Simulation summary

crystal	case	functional	remark	energy change on adsorption of the intact molecule (negative if bound) [eV]
amorphous SiO₂ surface bearing 4.1 OH groups per nm²	methoxo(methyl)bis(methylcyclopentadienyl)hafnium adsorbed on a full inhibitor layer of butylphosphonic acid (bound by BuPO3H2 + OH* → PC4H10O3* + H2O; 3.4 per nm²), 1.45 nm² cell	HSE06-D3(BJ)//r²SCAN+rVV10	not checked against measurements; one patch of a glass that a learned potential made; the slab has a lower form	-1.05